trigonal NbSc11Bi8Ca12S16 in P-3m1 was studied in r²SCAN+rVV10, where its ΔH_f equals -1.78 eV per atom.